Crystal; Space group; System; Method; Remark; E_vac − E_VBM [eV]
PbAl2ZrO6; P-3m1; (11-20) surface, 6.9 Å film; HISS+SOC; -; 5.51
KGeVCl₆(112̄0) surface; P312; t_film = 6.5 Å; r2SCAN+rVV10; -; 6.14
In₃B₂PAs₄(100) surface; Imm2; t_film = 3.8 Å; PBEsol; -; 4.20
beta-YF3-type gadolinium fluoride(010) surface; -; t_film = 3.5 Å; PBEsol; -; 8.80
lanthanum tungsten nitride (La₂WN₄); Fddd; (001)-oriented surface, t_film = 13.1 Å; BEEF-vdW; -; 5.22
ZnSbI; Cmcm; two-dimensional crystal, 1 layer thick; LDA; -; 4.99
cesium rubidium iodide (Cs₃Rb₂I₅); -; (100) thin film, around 8 Å thick, {211} surface in the parent cubic setting, substitutional K on the outermost Cs sites; LDA; -; 5.26
AcFBrI; -; two-dimensional crystal; PBEsol; doubtful; 6.65
zinc metastannate(010) surface; Pnc2; t_film = 15.6 Å; PBEsol; -; 5.99
rubidium cadmium tin telluride (Rb₂CdSnTe₄); I4̄2m; (100)-oriented surface, t_film = 8.8 Å; HSE06; -; 5.87
perovskite strontium hafnium sulfide(100) surface; Pnma; t_film = 7.0 Å; HISS+SOC; -; 6.96
rubidium magnesium cadmium fluoride (Rb₂MgCdF₆); Fm3̄m; (110)-oriented surface, t_film = 11.9 Å; r2SCAN; -; 7.26